Calculated properties

compound	space group	system	theory	remark	overall reaction energy, normalized per atom removed [eV]
CoCl2(10-14)	-	reaction Co* + 2 Cl* + 2 Hacac(g) → Co vacancy + Co(acac)2(g) + 2 HCl(g) at a top Co atom (originally bonded to 5 Cl), periodic surface cell, 1.49 nm² in area	HSE06-D3(BJ)//r2SCAN+rVV10	r2SCAN+rVV10 missed its lab check on which materials etch; another spin state is close in energy	2.57
fluorinated monoclinic HfO2(-111), with 18.3 F per nm²	-	reaction Hf* + 4 F* + 2 SiBr4(g) → Hf vacancy + HfF2Br2(g) + 2 SiFBr3(g) at a top Hf atom (originally bonded to already come out onto the surface, 6.3 Å from its site, and has 6 F), in a rebuilt form of the surface, 1.31 nm² cell	HSE06-D3(BJ)//r2SCAN+rVV10	r2SCAN+rVV10 missed its lab check on which materials etch; the surface has many rebuilt forms, and lower ones may exist; the surface is metastable, as it has a lower form	2.05
AlOF in the amorphous phase	-	reaction Al* + 3 F* + 3 C2H6(g) → Al vacancy + Al(C2H5)3(g) + 3 HF(g) at a top Al atom (originally bonded to 4 F and 2 O), rebuilt surface geometry, in-plane cell area 1.39 nm²	ωB97M-V//r2SCAN+rVV10	r2SCAN+rVV10 missed its lab check on which materials etch; one site of one small amorphous model	11.48
(0001) surface of fluorinated α-Al2O3, 15.3 F atoms/nm²	-	reaction Al* + 3 F* + C2H6(g) → Al vacancy + AlF2(C2H5)(g) + HF(g) at a top Al atom (originally bonded to 3 O and 3 F), periodic surface cell, 1.37 nm² in area	RPBE//r2SCAN+rVV10	r2SCAN+rVV10 missed its lab check on which materials etch	4.19
periodic bulk crystal of AlF3	R-3c	etch reaction AlF3(s) + 3 HBr(g) → AlBr3(g) + 3 HF(g)	HSE06-D3(BJ)//r2SCAN+rVV10	only r2SCAN+rVV10 has a lab check's verdict	3.52
periodic bulk crystal of ScF3	Pm-3m	etch reaction ScF3(s) + CH3OH(g) → ScF2(OCH3)(g) + HF(g)	r2SCAN+rVV10	-	4.26
bulk cobalt	P63/mmc	etch reaction Co(s) + 2 H(Me2amd)(g) → Co(Me2amd)2(g) + H2(g) (Me2amd = N,N'-dimethylacetamidinate)	rev-vdW-DF2//r2SCAN+rVV10	only r2SCAN+rVV10 has a lab check's verdict; another spin state is close in energy	1.57
HfF4 in the amorphous phase	-	reaction Hf* + 4 F* + 4 SiBr4(g) → Hf vacancy + HfBr4(g) + 4 SiFBr3(g) at a top Hf atom (originally bonded to 6 F), periodic surface cell, 1.39 nm² in area	ωB97M-V//r2SCAN+rVV10	r2SCAN+rVV10 missed its lab check on which materials etch; one site of one small amorphous model	1.68
HfF4(100)	-	reaction Hf* + 4 F* + 4 CH4(g) → Hf vacancy + Hf(CH3)4(g) + 4 HF(g) at a top Hf atom (originally bonded to 6 F), periodic surface cell, 1.52 nm² in area	HSE06-D3(BJ)//r2SCAN+rVV10	r2SCAN+rVV10 missed its lab check on which materials etch	12.57
ZrF4 (β polymorph), (-111) surface	-	reaction Zr* + 4 F* + 3 Sn(acac)2(g) → Zr vacancy + ZrF(acac)3(g) + 3 SnF(acac)(g) at a top Zr atom (originally bonded to 6 F), periodic surface cell, 1.80 nm² in area	r2SCAN+rVV10	this method missed its lab check on which materials etch	1.86
clean wurtzite ZnO(10-10) surface	-	reaction Zn* + 2 HCl(g) + 2 PMe3(g) → Zn vacancy holding 2 H + ZnCl2(PMe3)2(g) at a top Zn atom (originally bonded to 3 O), periodic surface cell, 1.34 nm² in area	r2SCAN+rVV10	not checked against measurements	-3.38
bulk SnF4	I4/mmm	etch reaction SnF4(s) + 2 HCl(g) → SnF2Cl2(g) + 2 HF(g)	ωB97M-V//r2SCAN+rVV10	only r2SCAN+rVV10 has a lab check's verdict	1.12
Ru(0001) slab with an adatom	-	reaction Ru* + 3 CO(g) → Ru(CO)3(g) at the added Ru atom (originally bonded to 3 Ru), periodic surface cell, 1.57 nm² in area	r2SCAN+rVV10	not checked against measurements	-1.77
periodic bulk crystal of In2O3	Ia-3	etch reaction 1/2 In2O3(s) + 3 HCl(g) + 2 pyridine(g) → InCl3(py)2(g) + 1.5 H2O(g) (py = pyridine)	rev-vdW-DF2//r2SCAN+rVV10	only r2SCAN+rVV10 has a lab check's verdict	-2.46
periodic bulk crystal of NiCl2	R-3m	etch reaction NiCl2(s) + 2 C2H6(g) → Ni(C2H5)2(g) + 2 HCl(g)	RPBE//r2SCAN+rVV10	only r2SCAN+rVV10 has a lab check's verdict	3.71
LaF3(0001)	-	reaction La* + 3 F* + 3 Sn(acac)2(g) → La vacancy + La(acac)3(g) + 3 SnF(acac)(g) at a top La atom (originally bonded to 9 F), 1.33 nm² cell	HSE06-D3(BJ)//r2SCAN+rVV10	r2SCAN+rVV10 missed its lab check on which materials etch	4.37
amorphous-phase HfO2, θ(F) = 6.7 nm⁻²	-	reaction Hf* + 4 F* + 2 HNMe2(g) → Hf vacancy + HfF2(NMe2)2(g) + 2 HF(g) at a top Hf atom (originally bonded to 5 F and 1 O), periodic surface cell, 1.19 nm² in area	ωB97M-V//r2SCAN+rVV10	r2SCAN+rVV10 missed its lab check on which materials etch; one patch of a glass that a learned potential made; the surface is metastable, as it has a lower form	6.74
periodic bulk crystal of GaF3	R-3c	etch reaction GaF3(s) + HCOOH(g) → GaF2(HCOO)(g) + HF(g)	r2SCAN+rVV10	-	2.46
bulk InF3	R-3c	etch reaction InF3(s) + HNMe2(g) → InF2(NMe2)(g) + HF(g)	RPBE//r2SCAN+rVV10	only r2SCAN+rVV10 has a lab check's verdict	2.39
bulk CdF2	Fm-3m	etch reaction CdF2(s) + CH4(g) → CdF(CH3)(g) + HF(g)	ωB97M-V//r2SCAN+rVV10	only r2SCAN+rVV10 has a lab check's verdict	3.64
clean (110) facet of rutile-structured SnO2	-	reaction Sn* + 4 HCOOH(g) → Sn vacancy holding 4 H + Sn(HCOO)4(g) at a top Sn atom (originally bonded to 5 O), periodic surface cell, 1.29 nm² in area	RPBE//r2SCAN+rVV10	r2SCAN+rVV10 missed its lab check on which materials etch; sensitive to the slab's thickness; the last uptake includes an O atom's return to its site	-1.21
ZnF2(110)	-	reaction Zn* + 2 F* + PMe3(g) → Zn vacancy + ZnF2(PMe3)(g) at a top Zn atom (originally bonded to 5 F), periodic surface cell, 1.65 nm² in area	r2SCAN+rVV10	not checked against measurements	2.90
bulk YF3	Pnma	etch reaction YF3(s) + HI(g) → YF2I(g) + HF(g)	r2SCAN+rVV10	-	4.82
periodic bulk crystal of MgF2	P42/mnm	etch reaction MgF2(s) + pyridine(g) → MgF2(py)(g) (py = pyridine)	RPBE//r2SCAN+rVV10	only r2SCAN+rVV10 has a lab check's verdict	1.87